Computed values

MS0 run on Ag2HgSnS4 in I-42m finished: formation energy from the elements = -0.22 eV atom⁻¹
BEEF-vdW run on CoFI in P2_1/m, monoclinic finished: formation energy from the elements = -0.98 eV atom⁻¹
r²SCAN run on ZrCrN in P4/nmm finished: formation energy from the elements = -1.11 eV atom⁻¹
HSE06 run on Zn4SSeTe2 in R3m, rhombohedral finished: formation energy from the elements = -0.72 eV atom⁻¹
GGA-PBEsol run on Lu4CNO2 in I4/mmm, tetragonal finished: formation energy from the elements = -2.18 eV atom⁻¹
MACE-MPA-0 (machine-learned potential) run on FePt2 in Immm finished: formation energy from the elements = -0.20 eV atom⁻¹
HSE06 run on VTaBa2N6 in Amm2, orthorhombic finished: formation energy from the elements = -0.81 eV atom⁻¹
LDA run on CSn3 in P3m1, trigonal (remark: doubtful: it includes the strain energy of another functional's geometry) finished: formation energy from the elements = 0.53 eV atom⁻¹
r²SCAN run on AlIn3SbAs3 in Amm2, orthorhombic finished: formation energy from the elements = -0.38 eV atom⁻¹
MACE-MPA-0 (machine-learned potential) run on Sr2SiGeO6 in P2_1, monoclinic finished: formation energy from the elements = -2.79 eV atom⁻¹
HSE06 run on LaY4Cu in P4/mmm finished: formation energy from the elements = -0.04 eV atom⁻¹
HSE06 run on HgMgS2 in P3m1, trigonal finished: formation energy from the elements = -0.90 eV atom⁻¹
GGA-PBEsol run on NiPtRu2 in Pmm2, orthorhombic finished: formation energy from the elements = 0.01 eV atom⁻¹
GGA-PBEsol run on Bi3Mg2As in C2, monoclinic finished: formation energy from the elements = -0.11 eV atom⁻¹
LDA run on Ni7Ge in Fm-3m finished: formation energy from the elements = -0.16 eV atom⁻¹
SevenNet-l3i5+D3(BJ) (machine-learned potential) run on Ag2Rb3I5 in Immm, orthorhombic finished: formation energy from the elements = -1.20 eV atom⁻¹
r²SCAN run on PdV3 in Cmmm, orthorhombic finished: formation energy from the elements = -0.12 eV atom⁻¹
r²SCAN run on Mg5SSe3Te in R3m, rhombohedral finished: formation energy from the elements = -1.40 eV atom⁻¹
GGA-PBEsol run on LaAu2Zn3 in P6/mmm finished: formation energy from the elements = -0.51 eV atom⁻¹
HSE06 run on Al2Cd3MgCa6 in I4mm, tetragonal finished: formation energy from the elements = -0.24 eV atom⁻¹
GGA-PBEsol run on Ga2Ti2La in I4/mmm, tetragonal finished: formation energy from the elements = -0.38 eV atom⁻¹
MS1 run on Sc3C in R-3c, rhombohedral (remark: doubtful: it includes the strain energy of another functional's geometry) finished: formation energy from the elements = -0.29 eV atom⁻¹
SCAN+rVV10 run on TiAs2O6Br2 in P-3, trigonal finished: formation energy from the elements = -1.65 eV atom⁻¹
r²SCAN run on Ti3NbPdPt in I4/mmm finished: formation energy from the elements = -0.54 eV atom⁻¹
PET-OMAD-S (machine-learned potential) run on In2AuAg5 in I4/mmm, tetragonal finished: formation energy from the elements = -0.07 eV atom⁻¹
HSE06 run on Pt2Ge in I4/mmm (remark: doubtful: it includes the strain energy of another functional's geometry) finished: formation energy from the elements = -0.55 eV atom⁻¹
LDA run on WNaCs2F6 in Fm-3m, cubic (remark: doubtful: it includes the strain energy of another functional's geometry) finished: formation energy from the elements = -2.58 eV atom⁻¹
MACE-MPA-0 (machine-learned potential) run on ScGaRb2O4 in P2/m, monoclinic finished: formation energy from the elements = -2.21 eV atom⁻¹
vdW-DF-cx run on Bi2CaAg4 in R-3m, rhombohedral (remark: doubtful: it includes the strain energy of another functional's geometry) finished: formation energy from the elements = -0.18 eV atom⁻¹
HSE06 run on Ra3BaO4 in Cmmm finished: formation energy from the elements = -2.41 eV atom⁻¹
LDA run on MgPt5As in P4/mmm (remark: doubtful: it includes the strain energy of another functional's geometry) finished: formation energy from the elements = -0.46 eV atom⁻¹
GGA-PBEsol run on LiSi2P3 in Imm2 finished: formation energy from the elements = -0.30 eV atom⁻¹